Calculated properties

## Mg₃MoN₃ (space group Cmcm, #63)
r²SCAN results
mean Bader basin volume (Mg): 5.0 Å³
mean Bader basin volume (Mo): 20.5 Å³
mean Bader basin volume (N): 16.0 Å³

## Mg₅In₃ (space group Fmmm, #69)
r²SCAN results
mean Bader basin volume (Mg): 9.5 Å³
mean Bader basin volume (In): 44.3 Å³

## Ca₅Ge₃F (space group I4/mcm, #140)
r²SCAN results
mean Bader basin volume (Ca): 15.1 Å³
mean Bader basin volume (Ge): 42.0 Å³
mean Bader basin volume (F): 14.7 Å³

## CsSmCdTe₃ (space group Cmcm, #63)
r²SCAN+rVV10 results
mean Bader basin volume (Cs): 39.5 Å³
mean Bader basin volume (Sm): 20.0 Å³
mean Bader basin volume (Cd): 22.4 Å³
mean Bader basin volume (Te): 48.1 Å³